At the DFT-r2SCAN level, monoclinic Al3C [P2_1/c] shows a mass density of 2.79 g cm⁻³, an E_compound − E_competing phases of 64 meV per atom, a crystal binding energy relative to isolated atoms of 4.66 eV/atom and a D(EF) of 0.15 per eV per atom.
According to DFT-r2SCAN, tetragonal Li3MgBe2P3 [I4mm] has a compression modulus of 67 GPa.
According to DFT-HSE06, orthorhombic RaAc2O4 [Cmcm] has a ΔHf of -3.0 eV/atom.
At the DFT-r2SCAN level, α-PbO2-type GeO2 [Pbcn] shows a mass density of 6.35 g cm⁻³, an E_compound − E_competing phases of 36 meV per atom and a crystal binding energy relative to isolated atoms of 4.97 eV/atom. Measurements on GeO2 (tetragonal, P42/mnm) find a cohesive energy of 4.9919 eV per atom (0 K). Measurements on GeO2 (α, tetragonal, P42/mnm) find a density of 6.239 g/cm³ (293 K).
At the DFT-r2SCAN level, Fe13Co2Rh5 [I4/mmm] shows a compression modulus of 207 GPa.
According to DFT-r2SCAN, monoclinic CoSi(012) surface [P2_1/c] (treated as non-magnetic) has a work function Φ of 5.0 eV. Measurements on CoSi (P213) find a work function of 4.87 eV (polycrystal).
At the DFT-r2SCAN level, tetragonal La2Fe3RhGe4 [P-4m2] shows a maximum local moment m_max of 2.85 Bohr magnetons, a spontaneous magnetization of 0.00 T, a spin polarization ratio at the Fermi energy (absolute value) of 0.00 % and a magnetic energy difference ΔE = E_other − EFM (lowest-energy other order) of -41 meV per magnetic atom.
At the r2SCAN+rVV10 level, monoclinic TiSnWO7 [P2_1/c] shows a cell volume per atom of 11 Å³ per atom.
At the r2SCAN+U level, rhombohedral Zn3Mn5O8 [R-3m] shows a net magnetization of 0.3 μ_B/atom.
At the DFT-r2SCAN level, orthorhombic Ba2Fe2O5 [Cmcm] shows a ΔHf of -2.3 eV/atom.
According to r2SCAN+rVV10, tetragonal ThSn2O4 [I4/mmm] has a mass density of 7.74 g cm⁻³ and a crystal binding energy relative to isolated atoms of 6.11 eV/atom.
According to optB86b-vdW, tetragonal Cu2GeSb2S6 [I-42m] has a net magnetization of 0.0 μ_B/atom.
According to DFT-r2SCAN, the (122) surface of CoPd5Ge2Si [Amm2] has a surface energy of 1.4 J/m².
At the optB86b-vdW level, monoclinic CuTe2Cl [P2_1/c] shows a ΔHf of -0.3 eV/atom.
At the DFT-r2SCAN level, ZrReB3 [Cmcm] shows a mass density of 10.15 g cm⁻³, an E_compound − E_competing phases of 111 meV per atom, a crystal binding energy relative to isolated atoms of 7.03 eV/atom and a D(EF) of 0.34 per eV per atom.
At the DFT-r2SCAN level, ScV2Ge [I41/amd] shows a mass density of 5.59 g cm⁻³, an E_compound − E_competing phases of 51 meV per atom, a crystal binding energy relative to isolated atoms of 4.79 eV/atom and a D(EF) of 0.61 per eV per atom.